bare Pt(111) surface, surface Pt atom (bonded to 9 Pt, and to Zn of the adsorbate; level with the adsorbate-free surface's top heavy atom; one of 3 alike) beside the adsorbed product of the step ZnEt2 → ZnEt* + Et*, adsorbed at a surface density of 0.94 × 10¹⁴ per cm²
functional: PBEsol ΔSCF on r²SCAN+rVV10 geometries
remark: its lab check passed, but had no case like this; the program warned about the relaxation's electronic state; the product may have lower forms
Pt 4f7/2 core-level binding energy relative to EF (calibrated against one experimental peak): 70.85 eV
EB(Pt 4f7/2) − EB(substrate Pt 4f7/2): -0.21 eV